Calculated properties

At the r2SCAN on r2SCAN+rVV10 geometries level, a surface Al atom (bonded to 3 O, and to Cl of the adsorbate; 0.1 Å below the adsorbate-free surface's top heavy atom) beside intact adsorbed TiCl4 on bare a-Al2O3 (coverage 0.90 per nm²) (remark: one small patch, and a learned potential made the glass; at best metastable, as a reacted form is lower) shows a net Bader charge of the aluminum atom in the ground state of 2.46 e and a net Bader charge of the core-ionized aluminum atom, core-hole charge included of 2.87 e.